DFT results

Compound & Space group & Case & Method & Remark & Result \\
\hline
Ti8Pt & I4/mmm & on the lattice of Hf8Pt & r2SCAN & - & average nearest-neighbor distance ⟨d$_{NN}$⟩ 2.942 Å; mean bond length between the Ti site and its 14 nearest neighbours 3.218 Å \\
NbW$_2$MoS$_8$ (niobium tungsten molybdenum sulfide) & P3m1, No. 156 & uniaxial ε_[1$\bar{1}$00] = +2.4%, ε$_⊥$ = 0 & r²SCAN+rVV10 & - & average nearest-neighbor distance ⟨d$_{NN}$⟩ 2.426 Å; min. S–1NN distance 2.416 Å; maximum first-shell S–neighbour separation r$_{max}$ 2.463 Å \\
Pb4H8N2S2 & C2/c & on the lattice of Sn4H8N2S2 & r²SCAN+rVV10 & - & average nearest-neighbor distance ⟨d$_{NN}$⟩ 1.545 Å; mean bond length between the Pb site and its 2 nearest neighbours 2.138 Å \\
GaB5N3As3 & Cm & on the lattice of GaB5N3P3 & r2SCAN & - & average nearest-neighbor distance ⟨d$_{NN}$⟩ 1.691 Å; average distance from the As site to its first coordination shell 2.007 Å \\
AgZnNbO$_4$ (silver zinc niobium oxide) & I$\bar{4}$, No. 82 & in the unit cell of AgZnVO$_4$ & HSE06 & - & average nearest-neighbor distance ⟨d$_{NN}$⟩ 1.918 Å; mean bond length between the Nb site and its 4 nearest neighbours 1.835 Å \\
CdPb4Se3Te2 & Cm & on the lattice of CdHg4Se3Te2 & r2SCAN & - & average nearest-neighbor distance ⟨d$_{NN}$⟩ 2.737 Å; mean bond length between the Pb site and its 4 nearest neighbours 2.953 Å \\
Y$_4$PdAu$_2$Zn intermetallic & R$\bar{3}$m, No. 166 & uniaxial ε_[11$\bar{2}$0] = +2%, ε$_⊥$ = 0 & r2SCAN & - & average nearest-neighbor distance ⟨d$_{NN}$⟩ 3.038 Å; min. Pd–1NN distance 3.008 Å; maximum first-shell Pd–neighbour separation r$_{max}$ 3.109 Å \\
Al$_2$K$_2$S$_3$Te & C2, No. 5 & in the unit cell of Ag$_2$Al$_2$S$_3$Te & HSE06 & - & average nearest-neighbor distance ⟨d$_{NN}$⟩ 2.386 Å; mean bond length between the K site and its 4 nearest neighbours 2.964 Å \\
Zn$_4$InAlO$_7$ (zinc indium aluminum oxide) & P6$_3$/mmc, No. 194 & uniaxial ε_[1$\bar{1}$00] = -2.4%, ε$_⊥$ = 0 & r2SCAN & - & average nearest-neighbor distance ⟨d$_{NN}$⟩ 1.941 Å; min. Zn–1NN distance 1.949 Å; maximum first-shell Zn–neighbour separation r$_{max}$ 1.972 Å \\
Rb$_4$Al$_5$In intermetallic & Imm2, No. 44 & +2% biaxial strain in (001), no Poisson relaxation & r2SCAN & - & average nearest-neighbor distance ⟨d$_{NN}$⟩ 3.081 Å; min. In–1NN distance 2.729 Å; maximum first-shell In–neighbour separation r$_{max}$ 2.911 Å \\
Ti$_3$Sn intermetallic & Pm$\bar{3}$m, No. 221 & applied [110]–[001] shear of +2.25% & r2SCAN & - & average nearest-neighbor distance ⟨d$_{NN}$⟩ 2.914 Å; min. Ti–1NN distance 2.914 Å; maximum first-shell Ti–neighbour separation r$_{max}$ 2.961 Å \\
Hf$_3$Al$_2$YC$_5$N & P1, No. 1 & in the unit cell of YSc$_2$Hf$_3$C$_5$N & r2SCAN & - & average nearest-neighbor distance ⟨d$_{NN}$⟩ 2.174 Å; mean bond length between the Al site and its 6 nearest neighbours 2.384 Å \\
Zn$_4$AuCuPt$_2$La$_2$ & P$\bar{4}$m2, No. 115 & uniaxial ε_[110] = +2.25%, ε$_⊥$ = 0 & r2SCAN & - & average nearest-neighbor distance ⟨d$_{NN}$⟩ 2.697 Å; min. Cu–1NN distance 2.559 Å; maximum first-shell Cu–neighbour separation r$_{max}$ 2.559 Å \\
C2HgN2Se2 & P21/c & -3% uniaxial strain along [010], other dimensions held & HSE06+D3 & - & average nearest-neighbor distance ⟨d$_{NN}$⟩ 1.540 Å; min. Se–1NN distance 1.820 Å; maximum first-shell Se–neighbour separation r$_{max}$ 1.820 Å \\
Bi$_2$SbSe$_4$ & Imma, No. 74 & in the unit cell of Bi$_2$SbTe$_4$ & r2SCAN & - & average nearest-neighbor distance ⟨d$_{NN}$⟩ 3.042 Å; average distance from the Se site to its first coordination shell 3.101 Å \\
CaC2-II & C2/c & on the lattice of EuC2 & PBEsol & - & average nearest-neighbor distance ⟨d$_{NN}$⟩ 1.684 Å; mean bond length between the Ca site and its 10 nearest neighbours 2.751 Å \\
In6GaAs7 & R3 & on the lattice of In6GaP7 & r2SCAN & - & average nearest-neighbor distance ⟨d$_{NN}$⟩ 2.490 Å; mean bond length between the As site and its 4 nearest neighbours 2.530 Å \\
VMn$_2$Ge (vanadium manganese germanide) & P4/mmm, No. 123 & +2.4% biaxial strain in (100), no Poisson relaxation & PBEsol & - & average nearest-neighbor distance ⟨d$_{NN}$⟩ 2.491 Å; min. Ge–1NN distance 2.491 Å; maximum first-shell Ge–neighbour separation r$_{max}$ 2.529 Å \\
BaPd$_2$Sb$_2$ (barium palladium antimonide) & I4/mmm, No. 139 & uniaxial ε_[100] = +3.6%, ε$_⊥$ = 0 & r2SCAN & - & average nearest-neighbor distance ⟨d$_{NN}$⟩ 2.882 Å; min. Pd–1NN distance 2.695 Å; maximum first-shell Pd–neighbour separation r$_{max}$ 2.739 Å \\
CsSbTe$_2$ & R3m, No. 160 & applied [0001]–[11$\bar{2}$0] shear of +3.6% & HSE06 & - & average nearest-neighbor distance ⟨d$_{NN}$⟩ 3.244 Å; min. Te–1NN distance 3.075 Å; maximum first-shell Te–neighbour separation r$_{max}$ 3.107 Å \\
Al$_4$Zr$_2$C$_5$ (aluminum zirconium carbide) & R$\bar{3}$m, No. 166 & +1.5% biaxial strain in (10$\bar{1}$0), no Poisson relaxation & r2SCAN & - & average nearest-neighbor distance ⟨d$_{NN}$⟩ 2.106 Å; min. Zr–1NN distance 2.370 Å; maximum first-shell Zr–neighbour separation r$_{max}$ 2.411 Å \\
YFeCd5 & P4/mmm & on the lattice of YFeIn5 & PBEsol & - & average nearest-neighbor distance ⟨d$_{NN}$⟩ 2.843 Å; average distance from the Cd site to its first coordination shell 3.109 Å \\
CsIF$_6$ (cesium hexafluoroiodate(V)) & R$\bar{3}$, No. 148 & - & HSE06 & doubtful: two programs disagree under PBEsol & average nearest-neighbor distance ⟨d$_{NN}$⟩ 2.130 Å \\
IrCuMo$_4$WTa & Pmm2, No. 25 & +3% biaxial strain in (010), no Poisson relaxation & r2SCAN & - & average nearest-neighbor distance ⟨d$_{NN}$⟩ 2.573 Å; min. Cu–1NN distance 2.775 Å; maximum first-shell Cu–neighbour separation r$_{max}$ 2.891 Å \\
InYAl2N4 & P3m1 & +3% biaxial strain in the (0001) plane, other dimensions held & PBEsol & - & average nearest-neighbor distance ⟨d$_{NN}$⟩ 2.013 Å; min. Y–1NN distance 2.166 Å; maximum first-shell Y–neighbour separation r$_{max}$ 2.324 Å \\
In$_3$PAsSb & Pm, No. 6 & uniaxial ε_[100] = -3.6%, ε$_⊥$ = 0 & r2SCAN & - & average nearest-neighbor distance ⟨d$_{NN}$⟩ 2.598 Å; min. Sb–1NN distance 2.746 Å; maximum first-shell Sb–neighbour separation r$_{max}$ 2.790 Å \\
Ti$_2$V$_3$Rh intermetallic & R$\bar{3}$m, No. 166 & in the unit cell of Hf$_2$V$_3$Rh & r2SCAN & - & average nearest-neighbor distance ⟨d$_{NN}$⟩ 2.717 Å; mean bond length between the Ti site and its 16 nearest neighbours 3.054 Å \\
Pb$_3$SeO$_6$ & R$\bar{3}$, No. 148 & in the unit cell of Ba$_3$SeO$_6$ & HSE06 & - & average nearest-neighbor distance ⟨d$_{NN}$⟩ 2.051 Å; average distance from the Pb site to its first coordination shell 2.802 Å \\
AlCd$_2$NS$_2$ & Cmc2$_1$, No. 36 & in the unit cell of Zn$_2$AlNS$_2$ & HSE06 & - & average nearest-neighbor distance ⟨d$_{NN}$⟩ 2.029 Å; average distance from the Cd site to its first coordination shell 2.113 Å \\
Sn$_4$Cd$_2$Se$_5$Te & P3m1, No. 156 & in the unit cell of Pb$_2$Sn$_4$Se$_5$Te & r2SCAN & - & average nearest-neighbor distance ⟨d$_{NN}$⟩ 2.865 Å; mean bond length between the Cd site and its 6 nearest neighbours 3.026 Å \\
HgCl2 & R-3m & on the lattice of CdCl2 & rev-vdW-DF2 & - & average nearest-neighbor distance ⟨d$_{NN}$⟩ 2.692 Å; mean bond length between the Hg site and its 6 nearest neighbours 2.692 Å \\
epsilon-Cu3Sn & Pmmn & +3.6% shear strain between [100] and [010] & r2SCAN & - & average nearest-neighbor distance ⟨d$_{NN}$⟩ 2.604 Å; min. Sn–1NN distance 2.671 Å; maximum first-shell Sn–neighbour separation r$_{max}$ 2.767 Å \\